Computed values

r2SCAN with semicore states gives an In atom (bonded to 5 O at 2.09 to 2.23 Å) in amorphous InGaZnO4 (cooled at 270 K/ps) (defect-free, quenched sample 3) (remark: such values missed their lab check, which had only other elements; a learned potential made the glass) a ¹¹⁵In C_Q of 251 MHz.